First-principles data

formula  system  method  remark  result
reaction Mo(EtCp)* → Mo(cyclo[C(CHCH3)CHCHCHCH])* + H* on Mo(110)  -  harmonic transition-state theory on RPBE//rev-vdW-DF2  -  log10 of the rate constant of the forward reaction in s⁻¹ at 200 °C 10.0; log10 of the rate constant of the forward reaction in s⁻¹ at 300 °C 10.5; log10 of the rate constant of the forward reaction in s⁻¹ at 400 °C 10.8; log10 of the backward rate constant in site⁻¹ s⁻¹ at 300 °C and unit coverages 6.5
surface step Ru(CH<sub>2</sub>C(CH)CH<sub>2</sub>)(CO)<sub>3</sub>* → Ru(CO)<sub>3</sub>* + CH<sub>2</sub>C(CH)CH<sub>2</sub>* on the Ru(10-11) surface  -  harmonic transition-state theory on rev-vdW-DF2  this method missed its lab check on barriers; only an estimate, as no saddle converged  log10 of the rate constant of the forward reaction in s⁻¹ at 200 °C 8.2; log10 of the rate constant of the forward reaction in s⁻¹ at 300 °C 9.0; log10 of the rate constant of the forward reaction in s⁻¹ at 400 °C 9.6
reaction IrO(Cp)* → Ir(Cp)* + O* on Ir(211)  -  harmonic transition-state theory on rev-vdW-DF2  this method missed its lab check on barriers  log10 of the rate constant of the forward reaction in s⁻¹ at 200 °C 9.1; log10 of the rate constant of the forward reaction in s⁻¹ at 300 °C 9.7; log10 of the rate constant of the forward reaction in s⁻¹ at 400 °C 10.2; log10 of the backward rate constant in site⁻¹ s⁻¹ at 300 °C and unit coverages 1.7
reaction Rh(CH2CHCHCH2)(Cp)* → Rh(CH2CHCCH2)(Cp)* + H* on Rh(111)  -  harmonic transition-state theory on r2SCAN+rVV10//rev-vdW-DF2  the same calculation in rev-vdW-DF2 missed its lab check on barriers; the slab's lower magnetic state isn't used  log10 of the rate constant of the forward reaction in s⁻¹ at 200 °C 7.5; log10 of the rate constant of the forward reaction in s⁻¹ at 300 °C 8.3; log10 of the rate constant of the forward reaction in s⁻¹ at 400 °C 8.9; log10 of the backward rate constant in site⁻¹ s⁻¹ at 300 °C and unit coverages 2.0; log10 of the reactive sticking coefficient at 300 °C 0.0
reaction Pt(MeCp)(CH3)3* → Pt(CH3)3* + (MeCp)* on Si-terminated PtSi(011) (axes b < a < c)  -  harmonic transition-state theory on rev-vdW-DF2  this method missed its lab check on barriers; further bonds break past the saddle  log10 of the rate constant of the forward reaction in s⁻¹ at 200 °C 4.9; log10 of the rate constant of the forward reaction in s⁻¹ at 300 °C 6.2; log10 of the rate constant of the forward reaction in s⁻¹ at 400 °C 7.0; log10 of the backward rate constant in site⁻¹ s⁻¹ at 300 °C and unit coverages -10.8; log10 of the reactive sticking coefficient at 300 °C -3.6
AlH(CH<sub>3</sub>)<sub>2</sub>(ads) → AlH(CH<sub>3</sub>)(ads) + CH<sub>3</sub>(ads) on θ-CuAl<sub>2</sub>(001) (Al-terminated, Cu precoverage 21.9 nm⁻²)  slab area 1.46 × 10⁻¹⁴ cm² per cell  harmonic transition-state theory on rev-vdW-DF2  this method missed its lab check on clean surfaces' barriers; the surface itself rearranges; the layer rearranges into a lower form than its reference; it may split as it lands; the layer has a lower arrangement that the search missed; counts from the reactant's rearranged layer; the top may be too high, as its layer is in a higher form than the reactant's; the layer is metastable  log10 of the rate constant of the forward reaction in s⁻¹ at 200 °C 7.7; log10 of the rate constant of the forward reaction in s⁻¹ at 300 °C 8.7; log10 of the rate constant of the forward reaction in s⁻¹ at 400 °C 9.5